Computed values

| formula | system | functional | remark | energy of the proposed path's top above the adsorbed reactant [eV] |
|---|---|---|---|---|
| the reaction NO* → N* + O* on Mo(110) | - | optB88-vdW//rev-vdW-DF2 | the same calculation in rev-vdW-DF2 missed its lab check; no saddle was found on the path | 0.00 |
| reaction Ru(dmbd)(CO)* → Ru(CO)* + dmbd* on Ru(10-11) | dmbd: 2,3-dimethylbutadiene | r2SCAN+rVV10//rev-vdW-DF2 | the same calculation in rev-vdW-DF2 missed its lab check; close to its periodic image, so may depend on the cell's size; a much lower path may exist; no saddle, and the path may rise further | 1.15 |